Computed values

Q: What does RPBE//rev-vdW-DF2 give for the reaction Si2Cl6* → 2 SiCl3* on Si-terminated NbSi2(10-12) precovered with 5.2 Br per nm² (1.53 nm² cell) (remark: the surface itself rearranges; the barrier may be too low, as DFT didn't follow the whole path; the reactant is unbound in this method, so this means little)?
A: The transition-state energy relative to the adsorbed reactant is 2.02 eV.

Q: What does r²SCAN + harmonic transition-state theory give for a Ge dangling bond (backed by three Si) near the interface of SiO2 on relaxed Si0.75Ge0.25(001) (0.5 Å into the Si0.75Ge0.25 from interface 2, total charge 0, reaction: Ge• + H2O → Ge-OH + H) (remark: one path at one site in one model; the released atom ends up bonded, not free; an end point may not be fully relaxed; only H's modes are counted; no tunnelling; not checked against measurements)?
A: The forward-rate isotope ratio, H over D, at T = 125 °C is 6.8 and the forward-rate isotope ratio, H over D, at T = 400 °C is 3.1.

Task: estimate the r²SCAN ΔSCF result for the Nb_Hf-N_i complex in m-HfO2 (charge +2, atom: N with 2 O at 1.44 to 1.49 Å, 1 Nb at 2.07 Å and 1 Hf at 2.60 Å, part of the defect) (remark: such values missed their lab check).
Answer: N 1s core-level binding energy shift relative to substitutional N on the O site in charge state -1 6.26 eV, initial-state contribution to the N 1s core-level shift relative to substitutional N on the O site in charge state -1 5.89 eV and N 1s XPS shift due to final-state effects (referenced to nitrogen substituting for oxygen in the -1 charge state) 0.37 eV

Task: estimate the optB88-vdW//rev-vdW-DF2 result for the reaction Ir(hfac)(CO)2* → Ir(hfac)(CO)* + CO* on Ir(211) precovered with 4.4 Al per nm² (1.82 nm² cell, hfac: hexafluoroacetylacetonate) (remark: the same calculation in rev-vdW-DF2 missed its lab check on clean surfaces' barriers; the clean surface's value is doubtful).
Answer: transition-state energy relative to that on the clean surface, both referenced to the gas phase -1.22 eV

Q: What does ωB97M-V//ωB97X-D3(BJ) give for the gas-phase ligand exchange MgCp2 + AlH3 → MgHCp + AlH2Cp (remark: not checked against measurements)?
A: The H(products) − H(reactants) at 298 K is 51.1 kJ mol⁻¹, the reaction Gibbs energy ΔrG at 100 °C and 1 bar is 38.9 kJ mol⁻¹, the reaction Gibbs energy ΔrG at 200 °C and 1 bar is 35.0 kJ mol⁻¹, the reaction Gibbs energy ΔrG at 300 °C and 1 bar is 31.1 kJ mol⁻¹ and the reaction Gibbs energy ΔrG at 400 °C and 1 bar is 27.1 kJ mol⁻¹.

Q: What does HSE06 give for the Ga_Si-V_Si complex in Si (ground-state structure at each charge state q) (remark: the spin is unsure; it may have changed its form)?
A: The ε(0/-1) − E_VBM at -2% (001) biaxial strain, lowest-energy orientation is 0.682 eV.

Q: What does r²SCAN on r²SCAN+rVV10 geometries give for an N atom (in C12H29N3Ta; bonded to C and Ta) of the adsorbed product of the step O-H* + Ta(NtBu)(NEt2)3 → O-Ta(NtBu)(NEt2)2* + HNEt2 on surface-hydroxylated (0001) α-Al2O3 (areal density of bridging OH = 15.3 nm⁻²) (coverage 0.73 × 10¹⁴ cm⁻²) (remark: the product may have lower forms)?
A: The ground-state QTAIM charge of N is -1.27 e, the final-state Bader charge of N, including the core-hole charge is -1.15 e and the adsorbate's uptake of Bader electrons in response to core ionisation (overstates the charge transfer) is 0.20.

Q: What does rev-vdW-DF2 give for the band of the bend of OH bonded to Si (mixed with the Si-O stretch of OH bonded to Si; motion of the slab's own bonds; 5 modes per cell) at the reacting site after the step O-SiMe3* + BCl3 → O-BCl2* + SiMe3Cl (earlier: SiMe3(NMe2) binds at O-H and loses NMe2 as HNMe2) on α-cristobalite SiO2(101) slab bearing 4.9 single silanols (≡Si-OH) per square nanometer of surface (in-plane cell area of 1.6 nm²) (remark: such values missed their lab check in r2SCAN+rVV10; the product may have lower forms)?
A: The harmonic vibrational frequency (intensity-weighted average) is 863 1/cm.

Q: What does optB88-vdW//rev-vdW-DF2 give for CH3CH2OH(ads) → CH2CH2OH(ads) + H(ads) on Ru(0001) at a CH2CHCH2 precoverage of 2.9 nm⁻² (in-plane cell area 1.02 nm²) (remark: the same calculation in rev-vdW-DF2 missed its lab check on clean surfaces' barriers; it binds differently on the clean surface)?
A: The transition-state energy relative to that on the clean surface, both referenced to the gas phase is 0.44 eV.

Task: estimate the HSE06 on r²SCAN geometries result for an O atom (bonded to 1 In, 1 Ga and 1 Zn; 1.51 Å from the defect) at interstitial H (charge +1; as a hydroxyl; nearest metals Ga at 2.4 Å, Ga at 2.5 Å, Zn at 2.6 Å, Zn at 2.7 Å and Ga at 2.9 Å) in non-crystalline In–Ga–Zn oxide with [In]:[Ga]:[Zn] = 1:3:6 (remark: such values missed their lab check; a learned potential made the glass).
Answer: electric quadrupole coupling constant C_Q of the O-17 nucleus 3.98 MHz

Q: What does r²SCAN ΔSCF give for a Ga atom (with a share of the trapped electrons; neighbours O at 1.84, 1.87 and 1.90 Å; nearest metal Zn at 2.45 Å; 2.87 Å from the defect) at an O vacancy holding one H (charge -1; as H on metal; the missing O was bonded to 2 In and 2 Zn; nearest metals In at 2.2 Å, In at 2.3 Å, Zn at 2.4 Å, Ga at 2.9 Å and Zn at 3.0 Å) in amorphous In-Ga-Zn oxide (In:Ga:Zn = 2:1:3) (remark: not checked against measurements; a learned potential made the glass; it may ionize in a larger cell; metals trap two of the electrons, and in HSE06 such forms are almost never as stable as charge +1; without the cell's charged background, about 0.2 eV higher per unit of positive charge)?
A: The ΔEB(Ga 2p) with respect to the pristine-film Ga average is -0.89 eV.

Task: estimate the r2SCAN result for W-doped Zn2SnO4 (P4122), 6.25% W_Zn, 1.5×10²¹ cm⁻³ (neutral dopant in a periodic supercell, site coordinated by 6 O, undoped r2SCAN lattice parameters, site symmetry 2, without SOC) (remark: not checked against measurements).
Answer: Fermi level referenced to the CBM in the charged, jellium-compensated undoped cell with as many conduction electrons 1.388 eV

Task: estimate the PBEsol on HSE06 geometries result for the Al_Sn-Al_Sn complex in cassiterite (SnO2) (charge -1, spin 1/2, about Cs symmetry, nucleus: Sn with 6 O at 2.06 to 2.09 Å, 4.67 Å from the atom with the most spin) (remark: the isotropic part lacks core polarization).
Answer: Fermi contact term of the ¹¹⁹Sn hyperfine interaction 35.5 MHz and ¹¹⁹Sn dipolar hyperfine coupling T (A∥ = a_iso + 2T) 0.56 MHz

Task: estimate the HISS + one-dimensional multiphonon theory with HSE06 coupling result for the point defect B_Be in alpha-BeO (total spin moment of 1 μB in the -2 charge state and 0 μB in the -3 charge state, with a metastable structure in the -2 charge state) (remark: one charge is never the lowest (negative U); one vibration describes it poorly; the repulsion is overstated; such values missed their lab check badly, and real capture can be far faster).
Answer: electron trapping cross-section at 300 K, direct multiphonon mechanism, trap charge -2 before capture 6.7e-23 cm²

Q: What does LAK on r²SCAN geometries give for a Ga atom (neighbours O at 1.82, 1.84, 1.85 and 1.88 Å; nearest metal Zn at 2.98 Å; 4.24 Å from the defect) at an O vacancy with one H 2.7 Å away (charge 0; as H on metal; the missing O was bonded to 1 In, 1 Ga and 2 Zn; the metals nearest to the vacant site are Ga at 1.7 Å, In at 2.0 Å, Zn at 2.8 Å, Zn at 3.0 Å and Zn at 3.0 Å) in non-crystalline In–Ga–Zn oxide with [In]:[Ga]:[Zn] = 3:1:2 (remark: not checked against measurements; a learned potential made the glass; it may ionize in a larger cell; the isotropic part lacks core polarization; this form is never the stable one in HSE06)?
A: The isotropic hyperfine coupling a_iso of gallium-69 is 39.2 MHz, the smallest-magnitude principal value of the ⁶⁹Ga hyperfine tensor is 37.3 MHz, the principal ⁶⁹Ga hyperfine coupling constant of intermediate magnitude is 37.9 MHz and the principal ⁶⁹Ga hyperfine coupling constant of largest magnitude is 42.5 MHz.

Task: estimate the LAK on r²SCAN geometries result for a Zn atom (bonded to 4 O at 1.91 to 2.08 Å) in amorphous In-Ga-Zn oxide (In:Ga:Zn = 2:1:2) (defect-free, quenched sample 6) (remark: such values missed their lab check; a learned potential made the glass).
Answer: ⁶⁷Zn quadrupole coupling C_Q (eQV_zz/h) 18.8 MHz